{"formula": "amorphous CaMgSi2O6", "case": "reaction Mg-O + NH3 → Mg-NH2 + H-O of one molecule with one Mg-O bond, at one 1.96 Å bond picked as typical, with the attacked Mg bonded to 4 O, and the leaving O to 1 Si, 1 Mg and 1 Ca at angles of 104° and 127° to the bond", "xc": "r²SCAN+rVV10", "remark": "a learned potential made the glass; other bonds change too; the attacked bond doesn't fully break", "zero-point correction to the transition-state energy (relative to the free gas and the empty glass) [eV]": 0.06, "zero-point correction to the reaction energy (from the free gas and the empty glass) [eV]": 0.08}
{"formula": "fluorinated bixbyite Y2O3(111), F areal density 3.1 × 10¹⁴ cm⁻²", "case": "ligand transfer F* + Al(CH3)3 → CH3* + AlF(CH3)2, which hands CH3 to a top Y atom (originally bonded to 3 O and 3 F), surface unit cell of 1.94 nm²", "xc": "r²SCAN+rVV10", "remark": "the saddle may be that of another motion", "zero-point correction to the transition-state energy (relative to the separated reactants) [eV]": 0.02}
{"formula": "non-crystalline Ta3N5", "case": "reaction Ta-N + HBr → Ta-Br + H-N of one molecule with one Ta-N bond, one representative scissile bond (2.12 Å), attacked Ta centre bound to 6 N, leaving-group N bound to 4 Ta at 88°, 99° and 171° to the scissile bond", "xc": "r²SCAN+rVV10", "remark": "a learned potential made the glass; other bonds change too; leaves out any barrier to the bond's final parting", "zero-point correction to the transition-state energy (relative to the free gas and the empty glass) [eV]": 0.04}
{"formula": "amorphous SiOₓ with x = 1.5 (modelled as Si44O66)", "case": "reaction Si-Si + HCl → Si-Cl + H-Si of one molecule with one Si-Si bond, at one 2.37 Å bond picked as typical, with the attacked Si bonded to 3 O and 1 Si, and the leaving Si to 2 O and 2 Si at angles of 99°, 109° and 117° to the bond", "xc": "r²SCAN+rVV10", "remark": "the glass is a bond-switching model; other bonds change too", "zero-point correction to the transition-state energy (relative to the free gas and the empty glass) [eV]": 0.01}
{"formula": "Si52N56H16 model of Si-rich a-SiN:H with 13% hydrogen content", "case": "reaction Si-Si + H2 → Si-H + H-Si of one molecule with one Si-Si bond, attack at Si bearing 2 N and 2 Si, leaving Si bearing 1 N and 3 Si at 109°, 112° and 126° to the reacting bond, one 2.6 Å bond chosen for low transition-state energy", "xc": "r²SCAN+rVV10", "remark": "the glass is a bond-switching model; other bonds change too", "zero-point correction to the transition-state energy (relative to the free gas and the empty glass) [eV]": 0.10}
{"formula": "α-cristobalite SiO2 (101) slab, NH2 coverage 4.9 nm⁻²", "case": "etch step (*O)SiF3 + HF(g) + HF(g) → *OH + HF(g) + SiF4(g) (HF breaking the last Si-O back bond, with a second HF as the proton's relay; once the site has reacted with 2 HF), 1.63 nm² supercell", "xc": "r²SCAN+rVV10", "remark": "the surface is metastable, as it has a lower form", "zero-point correction to the transition-state energy (relative to the separated reactants) [eV]": 0.08, "zero-point correction to the reaction energy (from the separated reactants to the separated products) [eV]": 0.07}
{"formula": "amorphous SnO2", "case": "reaction Sn-O + H2O → Sn-OH + H-O of one molecule with one Sn-O bond, at one 2.05 Å bond picked for a low transition state, with the attacked Sn bonded to 5 O, and the leaving O to 3 Sn at angles of 106° and 126° to the bond", "xc": "r²SCAN+rVV10", "remark": "a learned potential made the glass; other bonds change too; the attacked bond doesn't fully break", "zero-point correction to the transition-state energy (relative to the free gas and the empty glass) [eV]": 0.03, "zero-point correction to the reaction energy (from the free gas and the empty glass) [eV]": 0.12}
{"formula": "2×1-reconstructed 3C-SiC(001) surface, otherwise fully H-terminated", "case": "reaction SiH2(g) + CH3* → CH2(SiH3)* (insertion in a surface bond) at a surface Si atom, H bonded to a neighbouring Si, A = 1.52 nm² per cell", "xc": "r²SCAN+rVV10", "remark": "a structure isn't fully relaxed", "zero-point correction to the transition-state energy (relative to the separated reactants) [eV]": 0.02, "zero-point correction to the adsorption energy before reaction [eV]": 0.08, "zero-point correction to the reaction energy (from the separated reactants to the product) [eV]": 0.11}
{"formula": "hydroxylated m-HfO2(-111) (2.3 terminal OH nm⁻², 2.3 bridging OH nm⁻²)", "case": "reaction Co(CO)3(NO) → Co(CO)2(NO)* + CO (neutral ligand's displacement), surface cell area 1.31 nm²", "xc": "r²SCAN+rVV10", "zero-point correction to the transition-state energy (relative to the separated reactants) [eV]": -0.04, "zero-point correction to the reaction energy (from the separated reactants to the separated products) [eV]": -0.07}
{"formula": "unpassivated Ti(0001) surface", "case": "reaction N2H4 → NHNH2* + H* (dissociative adsorption), surface cell area 1.19 nm²", "xc": "r²SCAN+rVV10", "remark": "r2SCAN+rVV10's magnetism here may be an artefact", "zero-point correction to the transition-state energy (relative to the separated reactants) [eV]": -0.11, "zero-point correction to the reaction energy (from the separated reactants to the product) [eV]": -0.10}
{"formula": "non-crystalline La2Si2O7", "case": "reaction Si-O + CH3OH → Si-OCH3 + H-O of one molecule with one Si-O bond, for one 1.62 Å Si–O bond chosen for a low-energy transition state, attacked Si bonded to 4 O, leaving O bonded to 1 Si and 2 La at 85° and 125° to that bond", "xc": "r²SCAN+rVV10", "remark": "a learned potential made the glass; other bonds change too; rough, as the saddle's unstable mode wasn't resolved", "zero-point correction to the transition-state energy (relative to the free gas and the empty glass) [eV]": 0.07}
{"formula": "glassy phosphosilicate network of composition Si32P4O74 with 0.125 P atoms per Si", "case": "reaction P-O + H2S → P-SH + H-O of one molecule with one P-O bond, scissile P–O bond of 1.59 Å, picked for low TS and product energy, attacked P bound to 4 O, leaving O bound to 1 P and 1 Si at an angle of 136° to the bond", "xc": "r²SCAN+rVV10", "remark": "the glass is a bond-switching model; other bonds change too; the highest of 2 saddles; rough, as the saddle's unstable mode wasn't resolved; a higher saddle may lie on the way", "zero-point correction to the transition-state energy (relative to the free gas and the empty glass) [eV]": 0.12}
{"formula": "non-crystalline InGaZnO4", "case": "reaction Zn-O + H2 → Zn-H + H-O of one molecule with one Zn-O bond, one typical scissile bond of 1.99 Å, first coordination shell of the attacked Zn: 4 O, of the leaving O: 3 Zn, 1 In at 107°, 108° and 126° from the bond", "xc": "r²SCAN+rVV10", "remark": "a learned potential made the glass; other bonds change too; reducing the cations instead may be far more favourable", "zero-point correction to the transition-state energy (relative to the free gas and the empty glass) [eV]": 0.10, "zero-point correction to the reaction energy (from the free gas and the empty glass) [eV]": 0.20}
{"formula": "hydrogenated amorphous silicon, with 10% H (modelled as H12Si108)", "case": "reaction Si-H + NH3 → Si-NH2 + H2 of one molecule with one Si-H bond, at one 1.51 Å bond picked for a low product, with the attacked Si bonded to 1 H and 3 Si, and the leaving H to 1 Si", "xc": "r²SCAN+rVV10", "remark": "a learned potential made the glass; some cells of the glass have a lower form; the highest of 2 saddles", "zero-point correction to the transition-state energy (relative to the free gas and the empty glass) [eV]": -0.07}
{"formula": "amorphous In2O3", "case": "reaction In-O + H2 → In-H + H-O of one molecule with one In-O bond, at one 2.24 Å bond picked as typical, with the attacked In bonded to 6 O, and the leaving O to 4 In at angles of 97°, 99° and 111° to the bond", "xc": "r²SCAN+rVV10", "remark": "a learned potential made the glass; reducing the cations instead may be far more favourable", "zero-point correction to the transition-state energy (relative to the free gas and the empty glass) [eV]": 0.17}
{"formula": "non-crystalline MgSiO3", "case": "reaction Si-O + H2 → Si-H + H-O of one molecule with one Si-O bond, at a representative 1.73 Å Si–O bond, with the attacked Si coordinated by 4 O, and the leaving O by 2 Si and 1 Mg at 94° and 158° to that bond", "xc": "r²SCAN+rVV10", "remark": "a learned potential made the glass; other bonds change too; rough, as the saddle's unstable mode wasn't resolved; a higher saddle may lie on the way", "zero-point correction to the transition-state energy (relative to the free gas and the empty glass) [eV]": 0.17}
{"formula": "otherwise H-covered InN(0001)", "case": "reaction AlCH3(g) + NH2* → NH(AlH(CH3))* (insertion in a surface bond) at a surface In atom, H on three top atoms in four, a neighbouring In bears H, 1.30 nm² cell", "xc": "r²SCAN+rVV10", "remark": "the surface rearranged as it relaxed", "zero-point correction to the transition-state energy (relative to the separated reactants) [eV]": -0.08, "zero-point correction to the reaction energy (from the separated reactants to the product) [eV]": -0.04}
{"formula": "non-crystalline Ga2O3", "case": "reaction Ga-O + NH3 → Ga-NH2 + H-O of one molecule with one Ga-O bond, one scissile bond of 1.78 Å selected for a low-lying transition state, with 4 O around the target Ga and 2 Ga around the leaving O, whose other bond is at 140° to it", "xc": "r²SCAN+rVV10", "remark": "a learned potential made the glass; other bonds change too; the attacked bond doesn't fully break", "zero-point correction to the transition-state energy (relative to the free gas and the empty glass) [eV]": 0.02, "zero-point correction to the reaction energy (from the free gas and the empty glass) [eV]": 0.16}
{"formula": "β-Si3N4(0001) with NH2 and NH coverages of 6.0 and 6.0 nm⁻²", "case": "etch step (*N)2(*NH)Si(CH3) + HF(g) + H2O(g) → (*N)2SiF(CH3)···*NH2 + H2O(g) (HF adding across the Si-N back bond (to *NH), with H2O as the proton's relay), 1.50 nm² supercell", "xc": "r²SCAN+rVV10", "zero-point correction to the transition-state energy (relative to the separated reactants) [eV]": 0.22, "zero-point correction to the reaction energy (from the separated reactants to the separated products) [eV]": 0.16}
{"formula": "amorphous SiO2 with one OH group to six Si (modelled as Si36O75H6)", "case": "reaction Si-O + CH3OH → Si-OCH3 + H-O of one molecule with one Si-O bond, at one 1.62 Å bond picked as typical, with the attacked Si bonded to 4 O, and the leaving O to 2 Si at an angle of 128° to the bond", "xc": "r²SCAN+rVV10", "remark": "the glass is a bond-switching model; the highest of 2 saddles; rough, as the saddle's unstable mode wasn't resolved; a higher saddle may lie on the way", "zero-point correction to the transition-state energy (relative to the free gas and the empty glass) [eV]": 0.06}
{"formula": "non-crystalline LaAlO3", "case": "reaction La-O + CH3OH → La-OCH3 + H-O of one molecule with one La-O bond, for cleavage of one typical La–O bond of length 2.68 Å, La center bound to 6 O, departing O bound to 1 Al and 3 La, angles at O of 92°, 100° and 141° to the bond", "xc": "r²SCAN+rVV10", "remark": "a learned potential made the glass; other bonds change too; the attacked bond doesn't fully break", "zero-point correction to the transition-state energy (relative to the free gas and the empty glass) [eV]": 0.00, "zero-point correction to the reaction energy (from the free gas and the empty glass) [eV]": 0.13}
{"formula": "amorphous silicon oxycarbide with 9% C and no H (modelled as Si42C10O64)", "case": "reaction Si-O + CH3OH → Si-OCH3 + H-O of one molecule with one Si-O bond, at one 1.67 Å bond picked for a low transition state, with the attacked Si bonded to 4 O, and the leaving O to 2 Si at an angle of 133° to the bond", "xc": "r²SCAN+rVV10", "remark": "the glass is a bond-switching model", "zero-point correction to the transition-state energy (relative to the free gas and the empty glass) [eV]": -0.03, "zero-point correction to the reaction energy (from the free gas and the empty glass) [eV]": 0.07}
{"formula": "non-crystalline Zn2SiO4", "case": "reaction Si-O + NH3 → Si-NH2 + H-O of one molecule with one Si-O bond, one bond selected for low product energy, r = 1.65 Å, CN(attacked Si) = 4 O, CN(leaving O) = 1 Si + 2 Zn, angles to the bond at the leaving atom 119° and 123°", "xc": "r²SCAN+rVV10", "remark": "a learned potential made the glass; other bonds change too; rough, as the saddle's unstable mode wasn't resolved", "zero-point correction to the transition-state energy (relative to the free gas and the empty glass) [eV]": 0.12}